DFT results

According to DFT (r2SCAN), a substitutional calcium dopant (CaTe) in tellurium (space group P3_121) (3.7% Ca doping) (remark: doubtful: the k-mesh, or the interpolation on it, may be too coarse) has a cell length a of 4.608 angstrom, a c-axis lattice parameter of 5.248 angstrom, a mean distance between the dopant and its 2 nearest neighbours of 3.173 angstrom and a per-atom volume change ΔV/V0 of -10.72 %.
At the hybrid DFT (HSE06) level, a substitutional phosphorus impurity at the oxygen site (PO) (3-fold site) in fergusonite yttrium orthoniobate (space group C2/c) (site fraction 1/16) shows a cell length a of 7.193 angstrom, a unit cell dimension b of 11.27 angstrom, a c-axis lattice parameter of 5.176 angstrom, an average distance from the dopant site to its nearest neighbor of 2.407 angstrom and a per-atom volume change ΔV/V0 of 5.081 %.
At the hybrid DFT (HSE06) level, a substitutional arsenic impurity at the selenium site (AsSe) in SnSSe (space group I2_12_12_1) (25% As doping) shows a cell length a of 5.863 angstrom, a unit cell dimension b of 6.132 angstrom, a c-axis lattice parameter of 10.37 angstrom, a mean distance between the dopant and its 2 nearest neighbours of 2.623 angstrom and a per-atom volume change ΔV/V0 of -2.277 %.
According to DFT (r2SCAN), a substitutional manganese impurity at the vanadium site (Mn_V) (site 1 of 3) in V3Cr4 (space group R3m) (site fraction 1/12) has a cell length a of 4.067 angstrom, a c-axis lattice parameter of 17.48 angstrom, a mean distance between the dopant and its 14 nearest neighbours of 2.640 angstrom and a per-atom volume change ΔV/V0 of -0.822 %.
According to DFT (PBEsol), Er substituting for Cr in C40 CrSi2 (space group P6222) (1 in 9) has a cell length a of 4.477 angstrom, a c-axis lattice parameter of 6.343 angstrom, a mean distance between the dopant and its 10 nearest neighbours of 2.622 angstrom and a per-atom volume change ΔV/V0 of 5.442 %.
At the DFT (r2SCAN) level, a substitutional zirconium impurity at the tantalum site (ZrTa) in Ta2IrGa3 (space group P6_3/mmc) (site fraction 1/12) shows a cell length a of 5.116 angstrom, a c-axis lattice parameter of 8.093 angstrom, a mean distance between the dopant and its 16 nearest neighbours of 3.019 angstrom and a per-atom volume change ΔV/V0 of 0.785 %.
At the DFT (r2SCAN) level, a substitutional tungsten impurity at the germanium site (WGe) in Zr3GeO8 (space group I-42m) (site fraction 1/4) shows a cell length a of 5.035 angstrom, a c-axis lattice parameter of 10.47 angstrom, a mean distance between the dopant and its 4 nearest neighbours of 1.937 angstrom and a per-atom volume change ΔV/V0 of 0.572 %.
At the r2SCAN+D3(BJ) level, WVS2Te2 (space group P-6m2) shows a cell length a of 3.366 angstrom and a c-axis lattice parameter of 12.98 angstrom.
According to DFT (r2SCAN), Ta substituting for Zn in chalcopyrite ZnSnAs2 (space group I-42d) (1 in 8) has a cell length a of 5.899 angstrom, a c-axis lattice parameter of 11.82 angstrom, a mean distance between the dopant and its 4 nearest neighbours of 2.497 angstrom and a per-atom volume change ΔV/V0 of 1.654 %.
At the DFT (r2SCAN) level, N substituting for O (2-fold site) in In2TiO5 (space group Cmcm) (1 in 30) shows a cell length a of 3.908 angstrom, a unit cell dimension b of 10.63 angstrom, a c-axis lattice parameter of 10.32 angstrom, a mean distance between the dopant and its 2 nearest neighbours of 2.082 angstrom and a per-atom volume change ΔV/V0 of 0.392 %.
According to DFT (r2SCAN), a substitutional germanium impurity at the gallium site (GeGa) (next to 1 As and 3 Sb) in ordered In0.25Ga0.75As0.75Sb0.25 (space group P3m1) (site fraction 1/12) has a cell length a of 4.175 angstrom, a c-axis lattice parameter of 13.72 angstrom, a mean distance between the dopant and its 4 nearest neighbours of 2.605 angstrom and a per-atom volume change ΔV/V0 of 0.575 %.
According to DFT (r2SCAN), a substitutional platinum impurity at the nickel site (PtNi) in Ni3Ga7 (space group Im-3m) (site fraction 1/12) has a cell length a of 8.398 angstrom, a mean distance between the dopant and its 9 nearest neighbours of 2.568 angstrom and a per-atom volume change ΔV/V0 of 1.409 %.
At the hybrid DFT (HSE06) level, CsRbS2 (space group Imm2) shows a cell length a of 5.128 angstrom, a unit cell dimension b of 7.197 angstrom and a c-axis lattice parameter of 8.858 angstrom.
According to DFT (r2SCAN), a substitutional tin impurity at the aluminum site (SnAl) (next to 7 Ag and 5 Al) in Ag5Al7 (space group Cmmm) (7.14% Sn doping) has a cell length a of 5.764 angstrom, a unit cell dimension b of 17.59 angstrom, a c-axis lattice parameter of 3.976 angstrom, a mean distance between the dopant and its 12 nearest neighbours of 2.953 angstrom and a per-atom volume change ΔV/V0 of 2.523 %.
According to hybrid DFT (HSE06), a substitutional bismuth impurity at the antimony site (BiSb) in RbKNaSb (space group P-3m1) (site fraction 1/8) has a cell length a of 5.687 angstrom, a c-axis lattice parameter of 11.42 angstrom, a mean distance between the dopant and its 11 nearest neighbours of 3.677 angstrom and a per-atom volume change ΔV/V0 of 0.651 %.
According to DFT (r2SCAN), a substitutional bromine impurity at the fluorine site (BrF) in Rb2ScAgF6 (space group I4/mmm) (site fraction 1/18) has a cell length a of 6.439 angstrom, a c-axis lattice parameter of 8.763 angstrom, an average distance from the dopant site to its nearest neighbor of 2.524 angstrom and a per-atom volume change ΔV/V0 of 5.703 %.